Calculated properties

## a-Si3N4 with 4.3 NH2/nm² and 4.3 NH/nm², reaction [C5H9O2]* + MoO2Cl2 → Cl* + [C5H9O2]MoO2Cl at a full inhibitor layer of pivalic acid (bound by tBuCOOH + NH2* → C5H9O2* + NH3; 3.4 per nm²), 1.16 nm² cell, gas at 10 Pa
transition-state theory on HSE06-D3(BJ)//r²SCAN+rVV10 results
remark: not checked against measurements; a higher saddle may lie on the way; an unconfirmed saddle; its edge-sharing tetrahedra may be unusually reactive; one patch of a glass that a learned potential made; the by-product is still bonded; the slab has a lower form; with estimated vibrations
common logarithm of the net per-site reaction rate in s⁻¹ at 250 °C, competition from other reactions ignored: -20.0
common logarithm of the net per-site reaction rate in s⁻¹ at 400 °C, competition from other reactions ignored: -15.6
common logarithm of the net per-site reaction rate in s⁻¹ at 550 °C, competition from other reactions ignored: -12.7

## amorphous Al2O3 with an OH density of 7.2 per nm², holding the product of O-H* + MoOCl4 → O-MoOCl3* + HCl, reaction MoOCl3* + H2 → MoHOCl2* + HCl, 1.11 nm² cell, gas at 10 Pa
transition-state theory on ωB97M-V//r²SCAN+rVV10 results
remark: not checked against measurements; one patch of a glass that a learned potential made; the slab has a lower form
common logarithm of the net per-site reaction rate in s⁻¹ at 150 °C, competition from other reactions ignored: -9.9
common logarithm of the net per-site reaction rate in s⁻¹ at 250 °C, competition from other reactions ignored: -7.6
common logarithm of the net per-site reaction rate in s⁻¹ at 350 °C, competition from other reactions ignored: -5.9
common logarithm of the net per-site reaction rate in s⁻¹ at 450 °C, competition from other reactions ignored: -4.8

## OH-terminated amorphous SiO2 (4.1 OH nm⁻²), reaction [CHO2]* + Hf(NMe2)4 → NMe2* + [CHO2]Hf(NMe2)3 (Hf(NMe2)4 = tetrakis(dimethylamido)hafnium) at a full inhibitor layer of HCOOH (bound by HCOOH + OH* → CHO2* + H2O; 4.1 per nm²), less one molecule per cell,, 1.45 nm² cell, gas at 10 Pa
transition-state theory on r²SCAN+rVV10 results
remark: not checked against measurements; a higher saddle may lie on the way; one patch of a glass that a learned potential made; the slab has a lower form; with estimated vibrations
common logarithm of the net per-site reaction rate in s⁻¹ at 150 °C, competition from other reactions ignored: -4.0
common logarithm of the net per-site reaction rate in s⁻¹ at 250 °C, competition from other reactions ignored: -4.3
common logarithm of the net per-site reaction rate in s⁻¹ at 350 °C, competition from other reactions ignored: -4.4

## amorphous HfO2 with 6.7 OH per nm², reaction Ru(tmm)(CO)3 → Ru(tmm)(CO)2* + CO (Ru(tmm)(CO)3 = tricarbonyl(trimethylenemethane)ruthenium) at a full inhibitor layer of trimethoxy(propyl)silane (bound by Si(nPr)(OMe)3 + H* → SiC5H13O2* + CH4O; 2.5 per nm²), 1.19 nm² cell, gas at 10 Pa
transition-state theory on HSE06-D3(BJ)//r²SCAN+rVV10 results
remark: not checked against measurements; from a constrained structure, not a true saddle; one patch of a glass that a learned potential made; the final products' energy is unknown; with estimated vibrations
common logarithm of the net per-site reaction rate in s⁻¹ at 150 °C, competition from other reactions ignored: -58.5
common logarithm of the net per-site reaction rate in s⁻¹ at 250 °C, competition from other reactions ignored: -47.4
common logarithm of the net per-site reaction rate in s⁻¹ at 350 °C, competition from other reactions ignored: -39.8

## clean Ru(0001), reaction Hf(NMe2)4 → Hf(NMe2)3* + NMe2* (Hf(NMe2)4 = tetrakis(dimethylamido)hafnium) at a full inhibitor layer of methoxytrimethylsilane (bound by SiMe3(OMe) → SiC4H11O* + ½ H2; 2.5 per nm²), less one molecule per cell,, 1.57 nm² cell, gas at 10 Pa
transition-state theory on rev-vdW-DF2//r²SCAN+rVV10 results
remark: not checked against measurements; from a constrained structure, not a true saddle; the product can fall back, so it assumes a further step that takes 1 s; with estimated vibrations
common logarithm of the net per-site reaction rate in s⁻¹ at 150 °C, competition from other reactions ignored: -11.1
common logarithm of the net per-site reaction rate in s⁻¹ at 250 °C, competition from other reactions ignored: -12.8
common logarithm of the net per-site reaction rate in s⁻¹ at 350 °C, competition from other reactions ignored: -13.9

## clean Cu(111), reaction RuO4 → RuO3* + O* at a full inhibitor layer of pivalic acid (bound by tBuCOOH → C5H9O2* + ½ H2; 3.4 per nm²), 1.48 nm² cell, gas at 10 Pa
transition-state theory on rev-vdW-DF2//r²SCAN+rVV10 results
remark: not checked against measurements; from a constrained structure, not a true saddle; the inhibitors move aside, over an unknown barrier; the product can fall back, so it assumes a further step that takes 1 s; with estimated vibrations
common logarithm of the net per-site reaction rate in s⁻¹ at 150 °C, competition from other reactions ignored: -6.2
common logarithm of the net per-site reaction rate in s⁻¹ at 250 °C, competition from other reactions ignored: -4.9
common logarithm of the net per-site reaction rate in s⁻¹ at 350 °C, competition from other reactions ignored: -4.0

## bare W(110), reaction [C5H7O2]* + Hf(OtBu)4 → OtBu* + [C5H7O2]Hf(OtBu)3* (Hf(OtBu)4 = tetrakis(tert-butoxo)hafnium) at a full inhibitor layer of acetylacetone (enol) (bound by Hacac → C5H7O2* + ½ H2; 2.7 per nm²), 1.48 nm² cell, gas at 10 Pa
transition-state theory on optB88-vdW//r²SCAN+rVV10 results
remark: not checked against measurements; from a constrained structure, not a true saddle; the final products' energy is unknown; with estimated vibrations
common logarithm of the net per-site reaction rate in s⁻¹ at 150 °C, competition from other reactions ignored: -61.8
common logarithm of the net per-site reaction rate in s⁻¹ at 250 °C, competition from other reactions ignored: -51.4
common logarithm of the net per-site reaction rate in s⁻¹ at 350 °C, competition from other reactions ignored: -44.3

## clean Mo(110), reaction Mo(NtBu)2(NMe2)2 → Mo(NtBu)(NMe2)2* + NtBu* (Mo(NtBu)2(NMe2)2 = bis(tert-butylimido)bis(dimethylamido)molybdenum) at a full inhibitor layer of ethanol (bound by EtOH → C2H5O* + ½ H2; 5.9 per nm²), less one molecule per cell,, 1.54 nm² cell, gas at 10 Pa
transition-state theory on rev-vdW-DF2//r²SCAN+rVV10 results
remark: not checked against measurements; a higher saddle may lie on the way; a lower path may exist; a product has no bond to the surface, and might desorb; from a constrained structure, not a true saddle; the product can fall back, so it assumes a further step that takes 1 s; the reference layer relaxed to a lower form; with estimated vibrations
common logarithm of the net per-site reaction rate in s⁻¹ at 150 °C, competition from other reactions ignored: -51.7
common logarithm of the net per-site reaction rate in s⁻¹ at 250 °C, competition from other reactions ignored: -45.5
common logarithm of the net per-site reaction rate in s⁻¹ at 350 °C, competition from other reactions ignored: -41.3

## clean TiN(100) surface, reaction MoOCl4 → MoOCl3* + Cl* at a full inhibitor layer of butanal (bound by butanal → C4H7O* + ½ H2; 5.6 per nm²), less one molecule per cell,, 1.78 nm² cell, gas at 10 Pa
transition-state theory on rev-vdW-DF2//r²SCAN+rVV10 results
remark: not checked against measurements; from a constrained structure, not a true saddle; its electronic state is in doubt; other bonds change too; the adsorbed precursor is ionized, so this holds only at about one per cell; with estimated vibrations
common logarithm of the net per-site reaction rate in s⁻¹ at 250 °C, competition from other reactions ignored: 4.2
common logarithm of the net per-site reaction rate in s⁻¹ at 400 °C, competition from other reactions ignored: 2.7
common logarithm of the net per-site reaction rate in s⁻¹ at 550 °C, competition from other reactions ignored: -0.4